First-principles data

1. AlB2-type hafnium diboride, at 5 gigapascals: r²SCAN N(E) within ~0.2 eV of E_F 0.094 states/eV per atom, orientationally averaged unscreened plasma frequency 4.881 eV, basal-plane Drude plasma energy ħω_p 4.964 eV, unscreened plasma frequency along c 4.712 eV, direction-averaged ρλ 21.50 10⁻¹⁶ Ω m², basal-plane ρλ 20.82 10⁻¹⁶ Ω m²
2. TeS3 [R-3c, no. 167]: r²SCAN N(E) within ~0.2 eV of E_F 0.573 states/eV per atom
3. AgAl3 [I4/mmm, no. 139], lattice fixed to that of CuAl3: GGA-PBE N(E) within ~0.2 eV of E_F 0.320 states/eV per atom, mean Fermi velocity ⟨v_F⟩ 13.06 10⁵ m/s
4. 2H-silver: GGA-PBE N(E) within ~0.2 eV of E_F 0.294 states/eV per atom, mean Fermi velocity ⟨v_F⟩ 13.08 10⁵ m/s, orientationally averaged unscreened plasma frequency 8.872 eV, basal-plane Drude plasma energy ħω_p 8.866 eV, unscreened plasma frequency along c 8.885 eV, direction-averaged ρλ 8.651 10⁻¹⁶ Ω m²; vs experiment: Ag (Fm-3m): plasma energy = 9.02 eV (Drude fit to optical data), plasma energy = 9 eV
5. fcc calcium, at 6 gigapascals: r2SCAN+D3(BJ) (remark: doubtful: the average over energy may be far from the value at the Fermi level itself, and can even change the other way) N(E) within ~0.2 eV of E_F 1.040 states/eV per atom
6. rock-salt TiC [Fm-3m]: AM05 N(E) within ~0.2 eV of E_F 0.152 states/eV per atom, mean Fermi velocity ⟨v_F⟩ 5.569 10⁵ m/s, orientationally averaged unscreened plasma frequency 3.551 eV, direction-averaged ρλ 24.04 10⁻¹⁶ Ω m²
7. Sc3PbC [Pm-3m]: MS2 N(E) within ~0.2 eV of E_F 0.511 states/eV per atom
8. base-centered orthorhombic (BCO) nitinol: PBEsol+SOC N(E) within ~0.2 eV of E_F 0.664 states/eV per atom, mean Fermi velocity ⟨v_F⟩ 2.123 10⁵ m/s